First-principles data

LiMgPO4 (lithium magnesium phosphate) (Cmcm) was studied in r²SCAN, where its net moment equals 0.00 μB/atom. Ag3NbSe4 (P-43m) (start: r²SCAN) was studied in G0W0@r²SCAN, where its least direct gap by G0W0 from r2SCAN equals 2.85 eV and its excess of the least direct gap over the band gap by G0W0 from r2SCAN equals 0.38 eV. Sr3Ca3(BO3)4 (R32) was studied in r²SCAN, where its net moment equals 0.00 μB/atom. Within r²SCAN, Ba2CaH6 (P-3) is found to have a volume of 16.7 Å³/atom. CsLuO2 (P21/m) was studied in r²SCAN, where its net moment equals 0.00 μB/atom. ordered CuI0.5Cl0.5 (P4/nmm) was studied in r²SCAN+D4, where its volume equals 22.3 Å³/atom. Within r²SCAN, CePd2Ga3 (P6/mmm) (remark: the magnetic order is undecided) is found to have a largest atomic moment of 0.90 μB, a magnetisation of 0.00 T, a size of the spin polarisation at Fermi level of 0.0 % and a lead of parallel spins over the best other order of -2 meV per magnetic atom. ZnTe, doped with 10^19 cm⁻³ P, grown at 900 °C with anion share 0.35 was studied in r²SCAN (remark: in holes, at the solubility limit), where its log10 of the doping limit per cm³ equals 20.20. Within r²SCAN, H_i in Y6Cu16Al7 (Fm-3m) is found to have a binding energy of one added H atom of 1.25 eV, a volume that one added H atom takes up of -2.8 Å³ and a change of the cell's net moment with one H atom added of 0.00 μB. LiNb2O4 (P-3m1) was studied in r²SCAN, where its net moment equals 0.00 μB/atom. Within r²SCAN, Rh2PbSb (P-6m2) is found to have an energy of formation of -0.34 eV/atom. Si: the Si(001) surface with 1 B, 2 Cl and 3 Si added, structure f34f25 was studied in r²SCAN, where its energy from the start equals 0.00 eV.